OH-terminated amorphous SiO2 (4.1 OH nm⁻²), reaction [C4H9O3P]H* + RuCp2 → [C4H9O3P]Ru(C5H5)* + CpH (RuCp2 = bis(cyclopentadienyl)ruthenium) at a full inhibitor layer of butylphosphonic acid (bound by BuPO3H2 + OH* → PC4H10O3* + H2O; 3.4 per nm²), less one molecule per cell,, simulation cell cross-section 1.45 nm²
functional: rev-vdW-DF2//r2SCAN+rVV10
remark: not checked against measurements; one patch of a glass that a learned potential made; the slab has a lower form
E_TS − E(separated reactants): 1.34 eV
reaction barrier from the adsorbed state: 2.21 eV
reaction energy before product desorption, relative to the separated reactants: 0.15 eV
ΔE_r for non-interacting reactants going to non-interacting products: 1.73 eV

amorphous HfO2 with 6.7 OH per nm², reaction O-H* + HfCp(NMe2)3 → O-Hf(C5H5)(NMe2)2* + HNMe2 (HfCp(NMe2)3 = (cyclopentadienyl)tris(dimethylamido)hafnium) at a full inhibitor layer of 2,2,6,6-tetramethyl-3,5-heptanedione (enol) (bound by Hthd + OH* → C11H19O2* + H2O; 1.7 per nm²), less one molecule per cell,, 1.19 nm² cell
functional: HSE06-D3(BJ)//r2SCAN+rVV10
remark: not checked against measurements; one patch of a glass that a learned potential made
E_TS − E(separated reactants): -1.09 eV
reaction barrier from the adsorbed state: 0.25 eV
transition-state energy difference between the inhibited and uninhibited surfaces (inhibited − uninhibited, each at its best site): 0.65 eV
reaction energy before product desorption, relative to the separated reactants: -1.85 eV
ΔE_r for non-interacting reactants going to non-interacting products: -1.69 eV

interstitial O in amorphous Ga-Zn oxide (Ga:Zn = 2:1), at a site where it rests at charge 0 as a peroxide ion, with O bonded to Ga at 1.92 Å, Zn at 1.96 Å, and O bonded to Ga at 1.87 Å, Fermi level at the conduction band minimum, against ½O2
functional: HSE
remark: a learned potential made the glass; not checked against measurements, and a related check on crystals missed; one site in one model
energy required to form the defect in charge state 0: 1.28 eV
energy required to form the defect in charge state -2: -2.41 eV

amorphous In-Ga-Zn oxide (In:Ga:Zn = 1:2:1), O atom (of a hydroxyl; neighbours Ga at 1.88 Å (which has 4 O), Ga at 2.04 Å (5 O); H at 0.966 Å; 0.97 Å from the defect) at interstitial H (charge -1; as a hydroxyl; nearest metals Ga at 2.5 Å, Ga at 2.6 Å, Ga at 2.9 Å, Ga at 3.0 Å and Zn at 3.2 Å)
functional: HSE06 ΔSCF on r2SCAN geometries
remark: a learned potential made the glass; metals trap two of the electrons, and in HSE06 such forms are almost never as stable as charge +1; without the cell's charged background, about 0.2 eV higher per unit of positive charge
oxygen 1s core-level binding energy minus its mean value in the film without defects: 1.78 eV

gaseous Al(iPr)Cl, name: chloro(isopropyl)aluminium
functional: ωB97X-D3(BJ)
Al–C distance (center to ligand): 1.993 Å
Al-Cl internuclear distance: 2.125 Å
carbon–aluminum–chlorine angle: 113 degrees

a shorted capacitor of tetragonal (P4mm) BaTiO3 (001) between Ag(001) electrodes, 17 cation planes thick, ending in TiO2, fcc Ag strained to fit the film, abrupt single-domain model
functional: PBEsol on r2SCAN+rVV10 geometries
remark: the same calculation in HSE06 missed its lab check; sensitive to the k-mesh; sensitive to spin; carriers spilled into the film in r2SCAN+rVV10, so barriers and fields reflect a pinned band edge, not the interface
electron injection barrier at the electrode from which the polarization points away: -0.21 eV
electron SBH at the interface on the head side of the polarization vector: -0.28 eV
φ_Bp at the interface where P points from the electrode into the film: 2.00 eV
hole Schottky barrier height with polarization pointing toward the interface: 2.07 eV

Cu(111)–Rh(111) junction of two fcc metals, intermixed interface with ~50% of atoms randomly swapped between its two planes, lowest-energy of 3 small models, bottom crystal first, 13:12 matched surface cells, up to 1.1% strain, close-packed rows mutually rotated by 16°
functional: r2SCAN + Landauer transport
remark: this method missed its lab check on sharp joins of pure metals; the mixing is imposed, and needn't be stable; it has moments that may be an artifact
specific resistance (resistance × area): 0.702 fΩ m²
mean electron reflectance for upward incidence from the lower Cu: 34.6 %
average electron reflection coefficient, incident from the top Rh: 67.6 %
Landauer conductance per unit cross-sectional area: 0.7278 ×10¹⁵ S/m²

atomic O(ads) layer on ZrSi2(021) (Si-term., c < a < b), cell cross-section 0.92 nm^2
functional: optB88-vdW//rev-vdW-DF2
remark: not checked against measurements; the surface itself rearranges; lies above a mixture of thinner and denser layers in rev-vdW-DF2
average formation energy per adsorbed species at 6.6 per square nanometre, relative to O2 in the gas phase: -3.87 eV
average formation energy per adsorbed species at 8.7 per square nanometre, relative to O2 in the gas phase: -3.80 eV
average formation energy per adsorbed species at 10.9 per square nanometre, relative to O2 in the gas phase: -3.83 eV
average formation energy per adsorbed species at 13.1 per square nanometre, relative to O2 in the gas phase: -3.87 eV

gaseous SiF3Br, name: bromotrifluorosilane
functional: B2GP-PLYP-D3(BJ)//ωB97X-D3(BJ)
remark: not checked against measurements
electron affinity E(optimized neutral) − E(optimized anion): 0.35 eV
negative-ion vertical detachment energy: 2.72 eV

dissociation of adsorbed CH3C(CH2)NH into CH3C(CH2)N* and H* on Si-terminated NiSi2(111)
functional: r2SCAN+rVV10//rev-vdW-DF2
remark: not checked against measurements
reaction energy with each species adsorbed separately: 0.07 eV

clean (100)-oriented TiN surface, reaction APTES → C9H22NO3Si* + H* (by C-H scission, with the H going to the surface's N; APTES = (3-aminopropyl)triethoxysilane), lateral cell area 1.16 nm², under 10 Pa of gas
functional: transition-state theory on r2SCAN+rVV10
remark: this method missed its lab check on sticking probabilities; crowded by its periodic images; with estimated vibrations
log10 of the pre-exponential factor for the reaction from the adsorbed state in s⁻¹ at 250 °C: 14.6
common logarithm of the forward reaction rate coefficient (per second, from the adsorbed state) at 250 °C: 2.7

half-slipped configuration for 1/6[11-2] slip on (111) in a random fcc Cu0.917Pt0.083 alloy, segregation not included
functional: r²SCAN
remark: not checked against measurements
GSFE: 185 mJ/m²